{"compound": "the 180° domain wall on (11-20) in wurtzite Al0.833Mg0.083Zr0.083N", "system": "the armchair inversion boundary, one random arrangement of 240 sites", "method": "r²SCAN on r²SCAN+rVV10 geometries", "remark": "not checked against measurements", "wall energy [mJ/m²]": 250, "mean barrier for the wall to move one step, held flat [mJ/m²]": 231}
{"compound": "180° ferroelectric domain wall lying in the (10-10) plane of wurtzite CdSe", "system": "the zigzag inversion boundary IDB*", "method": "HSE06 on r²SCAN+rVV10 geometries", "remark": "not checked against measurements", "wall energy [mJ/m²]": 88.3, "barrier for the whole wall to move one step [mJ/m²]": 168.8}
{"compound": "180° domain wall on (100) in polar orthorhombic (Pca21) ZrO2", "system": "with the tetragonal pattern reversed and the polar layers in register, strained across the polar axis by -3% along a and 0% along b", "method": "r²SCAN+rVV10", "remark": "not checked against measurements", "wall energy [mJ/m²]": 167.2, "barrier for the whole wall to move one step (with oxygen crossing the cation plane) [mJ/m²]": 34.4, "field that removes the barrier for the whole wall to move at 0 K (with oxygen crossing the cation plane) [MV/cm]": 3.7, "change in polarization across the wall (with oxygen crossing the cation plane) [μC/cm²]": 131.9, "expansion across the wall [pm]": -6}
{"compound": "180° domain wall on (010) in polar orthorhombic (Pca21) Hf0.875Ti0.125O2", "system": "with the tetragonal pattern kept and the polar layers in register, one random arrangement of 216 sites", "method": "r²SCAN on r²SCAN+rVV10 geometries", "remark": "not checked against measurements", "wall energy [mJ/m²]": 257, "mean barrier for the wall to move one step, held flat (with oxygen staying in its cation tetrahedron) [mJ/m²]": 90}
{"compound": "R3c-LiTaO3, 180° wall on (10-10)", "system": "the X wall, at +3% biaxial strain across the polar axis", "method": "DFT (PBEsol)", "remark": "not checked against measurements", "wall energy [mJ/m²]": 63.2, "barrier for the whole wall to move one step [mJ/m²]": 6.9, "change in polarization across the wall [μC/cm²]": 107.3}
{"compound": "180° ferroelectric domain wall lying in the (10-10) plane of wurtzite GaN", "system": "the zigzag inversion boundary IDB*, at +1% biaxial strain across the polar axis", "method": "HSE06 on r²SCAN+rVV10 geometries", "remark": "not checked against measurements", "wall energy [mJ/m²]": 293.6, "barrier for the whole wall to move one step [mJ/m²]": 511.3}
{"compound": "180° ferroelectric domain wall lying in the (10-10) plane of wurtzite Ga0.917La0.083N", "system": "the zigzag inversion boundary IDB*, one random arrangement of 216 sites", "method": "r²SCAN on r²SCAN+rVV10 geometries", "remark": "not checked against measurements", "wall energy [mJ/m²]": 216, "mean barrier for the wall to move one step, held flat [mJ/m²]": 532}
{"compound": "180° domain wall on (010) in polar orthorhombic (Pca21) Hf0.5Zr0.5O2", "system": "with the tetragonal pattern reversed and the polar layers in register, which is locally Pbca, cations ordered in planes that alternate along c, at +2% biaxial strain across the polar axis", "method": "r²SCAN+rVV10", "remark": "not checked against measurements", "wall energy [mJ/m²]": 17.3, "barrier for the whole wall to move one step (with oxygen staying in its cation tetrahedron) [mJ/m²]": 572.9, "field that removes the barrier for the whole wall to move at 0 K (with oxygen staying in its cation tetrahedron) [MV/cm]": 54, "change in polarization across the wall (with oxygen staying in its cation tetrahedron) [μC/cm²]": 92.3, "expansion across the wall [pm]": -4}
{"compound": "180° domain wall on (010) in polar orthorhombic (Pca21) HfO2", "system": "with the tetragonal pattern reversed and the polar layers in register, which is locally Pbca, strained across the polar axis by +3% along a and 0% along b", "method": "r2SCAN meta-GGA", "remark": "not checked against measurements", "wall energy [mJ/m²]": 28.1, "barrier for the whole wall to move one step (with oxygen crossing the cation plane) [mJ/m²]": 251.2, "change in polarization across the wall (with oxygen crossing the cation plane) [μC/cm²]": 148.5}
{"compound": "180° ferroelectric domain wall lying in the (21-30) plane of wurtzite AlN", "system": "an IDB* with a kink every 2½ cells, whose step moves those kinks, at +2% biaxial strain across the polar axis", "method": "r²SCAN+rVV10", "remark": "not checked against measurements", "wall energy [mJ/m²]": 263.5, "barrier for the whole wall to move one step [mJ/m²]": 162.5, "field that removes the barrier for the whole wall to move at 0 K [MV/cm]": 23, "change in polarization across the wall [μC/cm²]": 251.0}
{"compound": "the 180° domain wall on (21-30) in wurtzite CuBr", "system": "an IDB* with a kink every 2½ cells, whose step moves those kinks, at +3% biaxial strain across the polar axis", "method": "r²SCAN+rVV10", "remark": "not checked against measurements", "wall energy [mJ/m²]": 18, "barrier for the whole wall to move one step [mJ/m²]": 28.7, "field that removes the barrier for the whole wall to move at 0 K [MV/cm]": 23, "change in polarization across the wall [μC/cm²]": 53.6}
{"compound": "tetragonal Pb0.500Sr0.500TiO3 with a 180° domain wall parallel to (100)", "system": "one random arrangement of 180 sites", "method": "PBEsol on r²SCAN+rVV10 geometries", "remark": "not checked against measurements", "wall energy [mJ/m²]": 44}
{"compound": "the 180° domain wall on (10-10) in wurtzite Al0.796La0.204N", "system": "the zigzag inversion boundary IDB*, one random arrangement of 216 sites", "method": "LDA on r²SCAN+rVV10 geometries", "remark": "not checked against measurements", "wall energy [mJ/m²]": 147, "mean barrier for the wall to move one step, held flat [mJ/m²]": 457}
{"compound": "tetragonal KNbO3 with a 180° domain wall parallel to (110)", "system": "at -1% biaxial strain across the polar axis", "method": "DFT (PBEsol)", "remark": "not checked against measurements", "wall energy [mJ/m²]": 19.3, "change in polarization across the wall [μC/cm²]": 91.0}
{"compound": "tetragonal PbTiO3 with a 180° domain wall parallel to (100)", "method": "LDA on r²SCAN+rVV10 geometries", "remark": "not checked against measurements", "wall energy [mJ/m²]": 230.1}
{"compound": "the 180° domain wall on (10-10) in wurtzite ZnS", "system": "the zigzag inversion boundary IDB*, at +2% biaxial strain across the polar axis", "method": "DFT (PBEsol)", "remark": "not checked against measurements", "wall energy [mJ/m²]": 130.9, "barrier for the whole wall to move one step [mJ/m²]": 220.9, "change in polarization across the wall [μC/cm²]": 122.8}